HSE06 hybrid DFT predicts that trigonal Mg3HgZn4Se8 (P3m1) (-3% biaxial strain in the (0001) plane, other dimensions held) has a computed band gap Eg of 1.60 eV.